Calculated properties

reduced-density amorphous InGaZnO4 (ρ = 5.53 g cm⁻³), Ga atom (bonded to 4 O; 3.48 Å from the defect) at an O vacancy holding one H (charge +1; as H on metal; the missing O was bonded to 2 In and 1 Ga; nearest metals Ga at 2.0 Å, In at 2.1 Å, In at 2.7 Å, Ga at 3.0 Å and Zn at 3.3 Å); r²SCAN (remark: such values missed their lab check; a learned potential made the glass); ⁷¹Ga NMR quadrupolar coupling parameter C_Q 21.9 MHz; η_Q 0.73